Simulation summary

With PET-MAD-S 1.6+D3(BJ) (machine-learned potential), we obtain for rhombohedral FrICl2 (R-3m) a C44 of 8.70 GPa, a Poisson's ratio (Voigt–Reuss–Hill average) of 0.296, a polycrystalline P-wave velocity of 2.697 km/s, a polycrystalline shear wave velocity of 1.451 km/s and a Debye temperature from elastic constants of 148.3 K.